Simulation summary

1. silver at a Σ19 [11̄0](116) symmetrical tilt grain boundary in body-centered cubic molybdenum, segregant areal density 1.63 nm^-2: DFT (r2SCAN) (remark: this method missed its lab check) min. E_seg, E(most stable segregation site) − E(most stable site in bulk Mo) -1.33 eV